Crystal, Symmetry, System, Method, Result, experiment
ordered W₀.₅Mo₀.₅Se₁.₅Te₀.₅, -, "two-dimensional crystal, uniaxial strain εyy = +1.5%, y in-plane and ⊥ shortest lattice vector", PBE, unit-cell edge length a 3.363 Å; b-axis lattice constant 5.926 Å; mean distance to the closest neighbouring atom 2.578 Å; vertical distance between the top and bottom atoms 3.542 Å; shortest Te nearest-neighbour distance 2.715 Å; d_max from Te to its first coordination shell 2.737 Å, -
monoclinic ordered In₀.₂₅Ga₀.₇₅N, "Cm, #8", ε_biax = +3% in the (100) plane, PBEsol, unit-cell edge length a 11.99 Å; b-axis lattice constant 3.364 Å; unit-cell edge length c 5.849 Å; ρ 6.115 g/cm3; mean distance to the closest neighbouring atom 1.986 Å; shortest Ga nearest-neighbour distance 1.940 Å, -
monoclinic Hf₈C₃N₃, "C2/m, #12", "ordered, space group C2/m, 33% unlike pairs", r²SCAN, unit-cell edge length a 10.26 Å; b-axis lattice constant 4.559 Å; unit-cell edge length c 9.103 Å; ρ 13.10 g/cm3; mean distance to the closest neighbouring atom 2.234 Å; conventional unit-cell parameter β 116.3 °, -
tetragonal Sr₃Hf₂SnO₉, "P4/mmm, #123", under an applied pressure of 5 GPa, r²SCAN, unit-cell edge length a 4.062 Å; unit-cell edge length c 12.14 Å; ρ 7.317 g/cm3; mean distance to the closest neighbouring atom 2.190 Å; shortest Sn nearest-neighbour distance 2.005 Å; d_max from Sn to its first coordination shell 2.031 Å, -
A15 Mo3Pt, Pm-3n, -, PBE, unit-cell edge length a 5.009 Å; ρ 12.76 g/cm3; mean distance to the closest neighbouring atom 2.579 Å; shortest Pt nearest-neighbour distance 2.800 Å; d_max from Pt to its first coordination shell 2.800 Å, a = 4.989 Å (A15)
CdZn3, Pmm2, +1.6% uniaxial strain along [010], PBE, unit-cell edge length a 2.990 Å; b-axis lattice constant 4.411 Å; unit-cell edge length c 5.250 Å; ρ 7.401 g/cm3; mean distance to the closest neighbouring atom 2.777 Å; shortest Zn nearest-neighbour distance 2.747 Å, -
orthorhombic Ba₄Ni₂In₂O₉, "Fmmm, #69", -, PBE+U, unit-cell edge length a 8.445 Å; b-axis lattice constant 8.656 Å; unit-cell edge length c 15.88 Å, -
ordered In₀.₇₅Ga₀.₂₅Se, -, two-dimensional crystal, PBEsol, unit-cell edge length a 3.926 Å; b-axis lattice constant 6.817 Å; mean distance to the closest neighbouring atom 2.569 Å; vertical distance between the top and bottom atoms 5.333 Å; shortest Ga nearest-neighbour distance 2.468 Å; d_max from Ga to its first coordination shell 2.625 Å, -
rhombohedral ordered Ge₁.₅Si₁.₅N₄, "R3, #146", ε_biax = -0.5% in the (0001) plane, PBE, unit-cell edge length a 9.398 Å; unit-cell edge length c 5.814 Å; ρ 4.640 g/cm3; mean distance to the closest neighbouring atom 1.771 Å; shortest N nearest-neighbour distance 1.739 Å; d_max from N to its first coordination shell 1.872 Å, -
CdZnO2, P3m1, +1.5% biaxial strain in the (0001) plane, PBE, unit-cell edge length a 3.495 Å; unit-cell edge length c 5.621 Å; ρ 5.860 g/cm3; mean distance to the closest neighbouring atom 2.058 Å; shortest O nearest-neighbour distance 1.975 Å; d_max from O to its first coordination shell 2.243 Å, -
orthorhombic calcium titanium oxide, "Pnma, #62", uniaxially strained by -1% along [001], PBEsol, unit-cell edge length a 5.450 Å; b-axis lattice constant 7.601 Å; unit-cell edge length c 5.277 Å; ρ 4.130 g/cm3; mean distance to the closest neighbouring atom 2.018 Å; shortest Ca nearest-neighbour distance 2.310 Å, "CaTiO3 (perovskite, Pnma): a = 3.81 Å (idealised cubic cell, true symmetry lower, on the paper's own axes); unstrained CaTiO3 (orthorhombic phase II, Pnma): density 4.1 g/cm³ (298 K)"
rhombohedral Zr₅C₂N₃, "R3̄m, #166", -, PBE, unit-cell edge length a 3.287 Å; unit-cell edge length c 40.18 Å; ρ 6.920 g/cm3; mean distance to the closest neighbouring atom 2.309 Å; shortest N nearest-neighbour distance 2.293 Å; d_max from N to its first coordination shell 2.353 Å, -